formula, space group, system, theory, remark, result
fcc copper, -, "migration of the Pt_Cu–v_Cu pair, path: the lowest for long-range travel", PBEsol, this method missed its lab check, "lowest principal value of the elastic dipole difference, saddle point minus orientation-averaged ground state (positive = expansive) -3.5 eV; intermediate principal component of the activation elastic dipole, saddle point minus orientation-averaged ground state (positive if it expands the crystal) -0.1 eV; maximum eigenvalue of the elastic dipole difference P_saddle − ⟨Pgs⟩, with ⟨ ⟩ the average over orientations (positive = expansive) 5.8 eV"
gaseous CrOF2⁺, -, "doublet, cation of: difluorooxochromium", ωB97X-D3(BJ), -, internuclear separation R(Cr–O) 1.491 Å; central atom–ligand distance d(Cr–F) 1.658 Å; fluorine–chromium–fluorine angle 112 degrees; F–Cr–O interatomic angle 111 degrees
O_S in free-standing monolayer 1T-PtS₂, -, -, HSE06, "such sites, shapes and spins missed their lab check", "total spin magnetization for charge state +1 1 μ_B; nearest-neighbour O–Pt distance in charge state +1 2.12 Å; Bader partial charge on the O atom, cell charge +1 -0.71 e; total spin magnetization for charge state 0 0.0 μ_B; nearest-neighbour O–Pt distance in charge state 0 2.13 Å; Bader partial charge on the O atom, cell charge 0 -0.89 e"
polar Pca2₁ HfO₂ with cation-site fractions of 6.25% Ca and 6.25% Mo, -, "stress-free, one quasi-random Hf28Ca2Mo2O64 cell, single domain, axis 1 the long one and 3 along the polarization as counted from fluorite", HSE06, not checked against measurements, "piezoelectric strain coefficient d33 -2.2 pm/V; piezoelectric strain coefficient d31 -11.0 pm/V; piezoelectric strain coefficient d32 -2.0 pm/V; piezoelectric strain coefficient d15 -6.6 pm/V; piezoelectric strain coefficient d24 6.5 pm/V; d33,f of a substrate-clamped film along the c axis -4.76 pm/V"
amorphous indium gallium zinc oxide (In:Ga:Zn = 2:3:1 in atomic ratio) with interstitial hydrogen, -, 174-atom sample no. 4, HISS, "a learned potential made the glass; the activation energy is too high, to judge by measurements", "long-range migration barrier from the lowest-energy site, charge state +1 1.63 eV"
anatase cell of 8 TiO₂ units in which lanthanum replaces 1 of the titanium atoms and fluorine replaces 1 of the oxygen atoms, -, "lowest arrangement found, stress-free, space group Cm, the ideal anatase cell's axes a ≤ b", r2SCAN+rVV10, "not checked against measurements; functionals give different space groups; from finite fields, so perhaps 2-3% low", ε∞ along a 5.13; b-axis optical permittivity 5.63; clamped-ion dielectric constant in the c direction 5.24
initially clean diamond(100)-(2×1) with symmetric dimers after adsorption of 19.8 F atoms per nm², -, "reaction F(g) → F(surface), 1.01 nm² cell", rev-vdW-DF2//r2SCAN+rVV10, "r2SCAN+rVV10 missed its lab check on metals; a rebuilt layer, which a real surface needn't reach; r2SCAN+rVV10's magnetism here may be an artefact; this coverage is unstable against its neighbours, or a lower structure was missed", mean ΔE_rxn from zero up to this coverage -4.12 eV
(2×2)-O_fcc/Ir(111) at θ_O = 0.25, -, "Xe atom (bonded to Ir of the surface) of reacted XeF2 (split into Xe (on Ir) and 2 × F (on Ir)), coverage 0.98 per nm²", RPBE ΔSCF on r2SCAN+rVV10 geometries, not checked against measurements; other products may be lower, shift in Xe 3d5/2 core ionisation energy (binding energy plus adsorbate-free surface work function) relative to xenon attached to 2 F in XeF₂ gas -4.58 eV
anatase titanium dioxide, -, manganese replacing titanium (Mn_Ti), HSE06, less sure for a partly filled d or f shell; a charge may not be stable; the host's gap is unsure; this method missed its lab check, triple donor level (2+/3+) above Ev 0.42 eV; triple donor level (2+/3+) below Ec 3.26 eV; double donor level (+/2+) above Ev 0.48 eV; double donor level (+/2+) below Ec 3.20 eV
"surface-fluorinated wurtzite ZnO(101̄0), θ(F) = 11.9 nm⁻²", -, "ligand transfer F* + SiHCl(CH3)2 → H* + SiFCl(CH3)2, which hands H to a top Zn atom (originally bonded to 4 F and 1 O), 1.34 nm² cell", r2SCAN+rVV10, "other bonds change too; the surface is metastable, as it has a lower form", "ΔE_ZPE for the barrier measured from the adsorbed state -0.03 eV; zero-point energy correction to the transition-state energy, relative to the separated reactants 0.01 eV; reaction ZPE change, ΔZPE_rxn (separated products minus separated reactants) -0.02 eV"
ZrN, Fm-3m, "free-standing 0.44 nm diameter [111] nanowire, 10 atoms per repeat, as Zr5N5", r2SCAN, "this method missed its lab check on elements' work functions; magnetic here, unlike the bulk, perhaps spuriously; counted from a Fermi level inside its gap", WF 2.93 eV
"Cl atom transfer from adsorbed SiClF₂ to the Si-terminated CoSi₂(111) surface, leaving SiF₂*", -, -, rev-vdW-DF2, not checked against measurements, "reaction energy relative to isolated adsorbed species, without coadsorbate interactions 0.24 eV"
the reaction Al(CH3CH(CH3)O)(CH3)* → Al(CH3CH(CH3)O)* + CH3* on Al-terminated γ-TiAl(110), -, -, harmonic transition-state theory on optB88-vdW//rev-vdW-DF2, the same calculation in rev-vdW-DF2 missed its lab check on barriers, "log10 kf(200 °C) in s⁻¹ 2.6; log10 kf(300 °C) in s⁻¹ 4.4; log10 kf(400 °C) in s⁻¹ 5.7; lg(k_rev/s⁻¹) at 300 °C, site-normalised, unit coverages 11.0"
methylated amorphous SiO₂ with 2.8 Si-CH₃/nm² and 1.4 OH/nm² (model of SiOCH), -, "reaction O-H* + RuCpEt(CO)2 → O-RuEt(CO)2* + CpH (RuCpEt(CO)2 = dicarbonyl(cyclopentadienyl)(ethyl)ruthenium), 1.45 nm² cell", ωB97M-V//r2SCAN+rVV10, not checked against measurements; one patch of a glass that a learned potential made; the slab may have a lower form, E(adsorbed products) − E(separated reactants) 0.31 eV; ΔEr for non-interacting reactants going to non-interacting products 1.43 eV; energy required to desorb the gaseous product 1.12 eV
(101̄4) surface of NiCl₂ with one extra NiCl₂ unit, -, "reaction Ni* + 2 Cl* + 2 Hacac(g) → Ni(acac)2(g) + 2 HCl(g) at the added Ni atom (originally bonded to 4 Cl), 1.44 nm² cell", ωB97M-V//r2SCAN+rVV10, r2SCAN+rVV10 missed its lab check on which materials etch; another spin state is close in energy, energy of the overall reaction per atom removed 0.97 eV
clean Ru(0001) surface, -, "reaction [C4H9S]* + HfCl4 → Cl* + [C4H9S]HfCl3 at a full inhibitor layer of butanethiol (bound by BuSH → C4H9S* + ½ H2; 5.7 per nm²), less one molecule per cell,, 1.57 nm² cell", r2SCAN+rVV10, not checked against measurements; the separated products may be too high, ΔEr for non-interacting reactants going to non-interacting products 0.89 eV
amorphous indium gallium zinc oxide with an atomic ratio of In:Ga:Zn = 1:2:1, -, "O atom (bonded to 1 In, 1 Ga and 2 Zn at 1.89 to 2.11 Å), defect-free, quenched sample 1", HSE06 on r2SCAN geometries, such values missed their lab check; a learned potential made the glass, ¹⁷O quadrupole coupling constant (C_Q) 1.72 MHz
titanium disilicide, Fddd, "phosphorus interstitial defect (Pᵢ), P takes a site of Si and pushes that atom out, under 1 bar each of PH3 and H2, if no compound forms", r2SCAN+rVV10 on rescaled r2SCAN geometries, "not checked against measurements; a lower, broken-up form of the interstitial isn't counted", "log₁₀ ceq (dissolved P atoms per host atom, T = 100 °C) -25.7; log₁₀ ceq (dissolved P atoms per host atom, T = 400 °C) -13.6; log₁₀ ceq (dissolved P atoms per host atom, T = 800 °C) -7.8"
the gas-phase dissociative ionization e⁻ + GaBr → Ga + Br⁺ + 2 e⁻, -, -, CCSD(T)//ωB97X-D3(BJ), not checked against measurements, thermochemical threshold at 0 K 15.79 eV
wurtzite gallium nitride, -, "antimony replacing nitrogen (Sb_N), charge +2, spin 1, about C1 symmetry, nucleus: Ga with 3 N at 1.91 to 1.92 Å and 1 Sb at 2.44 Å, 2.44 Å from the atom with the most spin", PBEsol on HSE06 geometries, the ground state is unsure, ⁶⁹Ga quadrupole coupling constant 23.4 MHz; Voronoi spin population of the atom 0.025 electrons
"hydrogen-covered Si₀.₅Ge₀.₅ (001) surface with 2×1 periodicity, apart from the reaction site, with in-plane lattice constrained to silicon (ε = −2.0%)", -, "reaction Ge2H6(g) → GeH3* + GeH3* (dissociative adsorption; GeH3 goes to the Si atom and GeH3 to the Ge atom) at the two atoms of one dimer (bare Si and bare Ge), 2.36 nm² cell", RPBE//r2SCAN+rVV10, r2SCAN+rVV10 missed its lab check on barriers; a lower path may exist; one random arrangement of the alloy; other bonds change too; the product isn't quite the equation's, reverse barrier 0.93 eV
manganese–cesium neutral-atom pair in isolation, -, "lowest electronic state found, spin-unrestricted", scalar-relativistic CCSD(T), unlike r2SCAN's, net unpaired electron count at an internuclear distance of 2.8 Å 6; net unpaired electron count at an internuclear distance of 3 Å 6; net unpaired electron count at an internuclear distance of 3.25 Å 6
SiClI₃* on Si-terminated IrSi(011) (setting with b < a < c), -, -, rev-vdW-DF2, "this method missed its lab check; some starts fell apart, so it may be short-lived", "Ead (negative = bound) -0.89 eV; energy of formation from HCl(g), SiH₄(g), HI(g) and H₂(g) -3.65 eV"
BAs, F-43m, "in tension along [110], other stresses relaxed", PBEsol, -, tensile stress (true) at 1% extension 2.97 GPa; tensile stress (true) at 2.5% extension 7.11 GPa; tensile stress (true) at 5% extension 13.2 GPa; tensile stress (true) at 7.5% extension 18.3 GPa; tensile stress (true) at 10% extension 22.5 GPa; tensile stress (true) at 12.5% extension 25.8 GPa